{"formula": "CuTiO2(TeO3)", "sg": "Pna2_1, No. 33", "xc": "r2SCAN+rVV10", "V/N [Å3/atom]": 11.7}